Computed values

Ga substituting for Si (next to 4 Hf, 2 Si and 3 Zr) in HfZrSi2 in Amm2 (1 in 12) was studied in optB88-vdW, where its density of states within about 0.4 eV of the Fermi level equals 0.304 states/eV per atom. Within r2SCAN+rVV10+SOC, Pt_Mg^{×} in MgTiPtPd in F-43m, no. 216 (32 atoms per supercell) is found to have a density of states within about 0.4 eV of the Fermi level of 0.697 states/eV per atom. Mg_i^{×} in Mg2Ni3In3 in P63/mcm, no. 193 (32 atoms per supercell) was studied in r2SCAN+rVV10, where its density of states within about 0.4 eV of the Fermi level equals 0.303 states/eV per atom. CrCoNi2S4 in P-42m, no. 111 was studied in r2SCAN (remark: doubtful), where its density of states within about 0.4 eV of the Fermi level equals 0.503 states/eV per atom, its spin polarisation near the Fermi level equals -30.25 %, its largest spin moment on one atom equals 1.864 μB and its energy of mixing from CrNi3S4 and CrCo3S4 in the P-43m structure equals -45.06 meV/atom. Within PBEsol, Au_Si in tantalum disilicide in P3212, no. 153 (1 out of 18) is found to have a density of states within about 0.4 eV of the Fermi level of 0.286 states/eV per atom. Bi_Si in Co2HfSi2 in I4/mmm, no. 139 (doped with 25% bismuth) was studied in PBEsol, where its density of states within about 0.4 eV of the Fermi level equals 0.712 states/eV per atom, its spin polarisation near the Fermi level equals 1.81 %, its net spin moment of the cell equals 0.217 μB and its largest spin moment on one atom equals 0.054 μB. TiAu4 in C2/m, no. 12 was studied in LDA, where its density of states within about 0.4 eV of the Fermi level equals 0.724 states/eV per atom. Within optPBE-vdW, Ni3InN in Pm-3m is found to have a density of states within about 0.4 eV of the Fermi level of 0.500 states/eV per atom.